First-principles data

| Crystal | Symmetry | Theory | Hole mass (harmonic mean over directions) [m_e] |
|---|---|---|---|
| Ga2Li2S3Se | C2 | r²SCAN | 0.607 |